compound  space group  system  functional  result
BaSiF₆(110) slab  #225  12.1 Å thick film  r2SCAN+D4+SOC  valence band maximum below the vacuum level 7.86 eV
VTaSi(100) slab  #129  12.3 Å thick film  DFT (r2SCAN)  mean nearest-neighbour distance 2.524 angstrom; slab thickness between the outermost nuclei 10.84 angstrom; smallest interatomic separation 2.471 angstrom